{"compound": "trigonal La9In3N2", "space_group": "#164", "method": "DFT-r2SCAN", "unit-cell parameter a [Å]": 7.278, "cell parameter along the c axis [Å]": 8.921}
{"compound": "tetragonal Pt2Ni(0 0 1) surface", "space_group": "#139", "system": "thickness t = 5.5 Å", "method": "rVV10", "electronic density of states near the Fermi level (within about 0.2 eV) [states/eV per atom]": 1.324, "electron spin polarization in an energy window around EF [%]": -48.27, "highest spin magnetic moment among all atomic sites [μB]": 0.950, "orbital magnetic moment μL of the most magnetic species [μB]": 0.048}
{"compound": "GaBNP", "space_group": "Pmc21", "system": "Al substituting for B, 1 in 8", "method": "DFT-HSE06", "remark": "doubtful: it includes the strain energy of another functional's geometry", "energy of substitution [eV]": -0.91}
{"compound": "monoclinic ordered Cd0.2Hg0.4Zn0.4Te(1 0 0) surface", "space_group": "#5", "system": "thickness t = 20.0 Å", "method": "DFT-PBEsol", "electron affinity [eV]": 4.53}